## Pb4Sn4SeS5Te2 (Fmm2)
PET-OMat-S (machine-learned potential) results
remark: doubtful: the cell and its end members may not have kept one structure
alloy formation enthalpy from the Pmm2 parent compounds Pb2Sn2S3Te and Pb2Sn2Se3Te: 6.073 meV per atom